{"formula": "PbCd4S5", "sg": "I4/mmm", "xc": "HSE", "density of states within about 0.2 eV of the Fermi level [states/eV per atom]": 0.036}
{"formula": "cubic MoCr4Zn", "sg": "F-43m", "xc": "GGA-PBEsol", "density of states within about 0.2 eV of the Fermi level [states/eV per atom]": 0.443, "shear modulus (Hill average) [GPa]": 106.6, "Young's modulus (Hill average) [GPa]": 278.3, "elastic constant C11 [GPa]": 362.4, "elastic constant C12 [GPa]": 177.0, "elastic constant C44 [GPa]": 116.9}